DFT results

| formula | space group | case | method | result |
|---|---|---|---|---|
| ullmannite-type IrBiSe | - | - | rSCAN | median energy of optical excitations 2.904 eV |
| orthorhombic ordered AlP0.5As0.5(1 0 0) | Pmn21 | film thickness 5.9 Å | DFT (r2SCAN) | calculated bandgap energy 1.52 eV |
| cubic vanadium nickel selenide (VNi3Se4) | P-43m | neutral Ni-on-vanadium antisite defect, periodic cell with 32 atoms | DFT (r2SCAN) | DOS within ~0.4 eV of EF 0.840 states/eV per atom |
| tetragonal zirconium iron platinum antimonide (Zr2FePtSb2) | I-42d | - | DFT (r2SCAN) | a 6.256 Å; lattice parameter c 12.38 Å |
| tetragonal Ba2AgSbO6 | I4/m | - | DD-r²SCANH | calculated widest gap in the density of states around EF 2.239 eV; calculated HOMO-LUMO energy gap ΔEHL 2.239 eV |
| HfTiZn2 | P4/mmm | Nb substituting for Ti, 1 in 8 | DFT (r2SCAN) | substitution energy E_sub 0.58 eV |
| ScAu2Al | Fm-3m | (110) surface, 11.5 Å film | DFT (r2SCAN) | average distance from each atom to its closest neighbor 2.777 Å; vertical distance between the film's topmost and bottommost nuclei 9.465 Å; minimum interatomic distance 2.741 Å |
| tetragonal Ta-Mn-Rh compound Ta5Mn4Rh | P4/mmm | - | DFT (r2SCAN) | DOS within ~0.2 eV of EF 0.584 states/eV per atom |